Simulation summary

decomposition of adsorbed Mo(NH)I2 to adsorbed MoI2 and NH over the Mo/N-terminated (001) surface of β-Mo2N | optB88-vdW//rev-vdW-DF2 (remark: this method puts whole depositions too far uphill; the program warned about an electronic state) | reaction energy relative to isolated adsorbed species, without coadsorbate interactions: 0.11 eV
cubic indium oxide, W interstitial (W_i) | HSE06 (remark: a lower state may be missing; spin-orbit coupling matters here, and is left out; a less sure level; may be too deep; less sure for a partly filled d or f shell; the host's gap may be too narrow; this method missed its lab check) | (4+/3+) CTL above the VBM: 2.30 eV | (4+/3+) CTL below the CBM: 0.31 eV
a-InGaZnO4 at a low density of 4.75 g/cm³, Ga atom (bonded to 4 O; 3.81 Å from the defect) at an O vacancy (charge 0; the missing O was bonded to 1 In and 1 Ga; nearest metals In at 1.6 Å, Ga at 1.6 Å, In at 3.2 Å, Zn at 3.6 Å and Ga at 3.8 Å) | r2SCAN (remark: not checked against measurements; a learned potential made the glass; with the core hole its sign may differ) | initial-state Ga 1s core-level shift (CLS) from the mean Ga binding energy in the defect-free film: 0.70 eV | Ga 1s binding energy shift in the initial-state approximation, relative to the same atom without the defect: 0.04 eV
gas-phase dissociative ionization e⁻ + HfCp(OMe) → HfCp + OCH3⁺ (rearranged) + 2 e⁻ | PBE0-D3(BJ)//ωB97X-D3(BJ) (remark: not checked against measurements) | thermodynamic threshold (T = 0 K): 12.47 eV
reaction H2O2 + Zr(OH)3(OZrF(OH)2) → ZrF(OH)2(OOH) + Zr(OH)4 in aqueous solution, undissociated molecules at 1 mol/L in pure water, no explicit solvent | r2SCAN-D4/SMD//B3LYP-D4 (remark: checked against only a few measurements) | reaction free energy at 25 °C: 1.4 kJ/mol
gas-phase ion-pair formation e⁻ + GeCl(OEt) → Ge(OEt)⁺ + Cl⁻ + e⁻ | PBE0-D3(BJ)//ωB97X-D3(BJ) (remark: not checked against measurements) | thermodynamic threshold (T = 0 K): 7.20 eV
gas-phase reaction SiH3(OEt) → SiH3(OH) + C2H4 | transition-state theory on CCSD(T)//PBE0-D3(BJ) (remark: not checked against measurements) | log10 of the HPL rate constant k∞ in s⁻¹ at 200 °C: -16.0 | log10 of the HPL rate constant k∞ in s⁻¹ at 300 °C: -10.8 | log10 of the HPL rate constant k∞ in s⁻¹ at 400 °C: -7.1
O vacancy with 2 N in place of 2 O beside it near the interface of amorphous SiO2 on amorphous InGaZnO4, 1.2 Å into the amorphous InGaZnO4 from interface 2 | r2SCAN (remark: one site in one model; includes a wider rearrangement of the stack; a lower structure may be missing; not checked against measurements) | ΔE_pass vs. gas-phase N2 and O2 molecules, negative if exothermic, EF at the mid-gap of a-InGaZnO4: 7.17 eV
gas-phase bond fission of TiF2 yielding TiF + F | PBE0-D3(BJ)//ωB97X-D3(BJ) (remark: not checked against measurements) | bond dissociation energy (BDE) at 0 K: 6.26 eV
gas-phase reaction SiCl4 + H2S → SiCl3(SH) + HCl | CCSD(T)//PBE0-D3(BJ) (remark: not checked against measurements) | molar enthalpy of reaction, Δ_rH_m, at 298 K: 32.3 kJ/mol
free-standing ZrO2 slab (parent phase: monoclinic P21/c, orientation: (011), cation layers: 5), bare | one-shot HSE06 on r2SCAN+rVV10 orbitals and geometries (remark: not checked against measurements; the k-mesh can miss a band edge) | ionization potential (IP) at the face with the higher vacuum level: 7.22 eV | ionization potential (IP) at the face with the lower vacuum level: 6.84 eV | electron affinity (E_vac − EC), higher-E_vac face: 2.04 eV | depth of the conduction band minimum below the lower of the two surface vacuum levels: 1.66 eV | theoretical band gap Eg (counting any surface states): 5.2 eV
cubic gallium phosphide, O atom occupying a P lattice site (O_P), charge +1, no free-carrier scattering, 1e20 defects/cm³ | r2SCAN + T-matrix and Boltzmann transport (remark: this method missed its lab check on dopants that give free carriers; the defect's scattering is probably a little low) | lattice thermal conductivity at 300 K with a boundary scattering length of 20 nm: 6.42 W m⁻¹ K⁻¹ | lattice thermal conductivity at 300 K with a boundary scattering length of 100 nm: 13.2 W m⁻¹ K⁻¹ | lattice thermal conductivity at 300 K with a boundary scattering length of 1000 nm: 21.2 W m⁻¹ K⁻¹